[HSE06 ΔSCF on r2SCAN geometries] amorphous InGaZnO4 of low density (5.53 g/cm³), O atom (of a hydroxyl; neighbours Zn at 2.09 Å (which has 4 O), Ga at 2.11 Å (5 O), In at 2.15 Å (5 O); H at 0.993 Å; 0.99 Å from the defect) at interstitial H (charge +1; as a hydroxyl; nearest metals Zn at 2.5 Å, In at 2.6 Å, Zn at 2.6 Å, Ga at 2.7 Å and Zn at 2.9 Å) (remark: a learned potential made the glass; the structure isn't a minimum in HSE06; includes a lasting rearrangement of the glass; without the cell's charged background, about 0.2 eV higher per unit of positive charge): core-level O 1s binding-energy shift (relative to its element's mean in the defect-free film) = 1.47 eV
[PBEsol ΔSCF on r2SCAN+rVV10 geometries] dehydrated amorphous SiO2 surface exposing strained silicon atoms and bearing 1.4 free OH groups per square nanometer, O atom (in C7H5CoO2; bonded to C; accepting an H bond from O) of reacted CoCp(CO)2 (inserted into a surface Si-O bond), coverage 0.69 per nm² (remark: not checked against measurements; one small patch, and a learned potential made the glass; the surface is metastable, as it has a lower form; other products may be lower): core-level O 1s binding-energy shift (relative to O bonded to C in gaseous CoCp(CO)2) = 0.39 eV